Simulation summary

Q: What does HSE give for Al on Si's site next to a vacancy of O in HfSiO4 (I41/amd) (in its lowest form at each charge) (remark: not checked against measurements)?
A: The (+1/0) level relative to the valence band maximum is 3.96 eV, the rate of change with pressure of ET − EV for the (+1/0) level is -11 meV/GPa and the pressure coefficient of the depth of the (+1/0) charge transition level below the conduction band edge is 36 meV/GPa.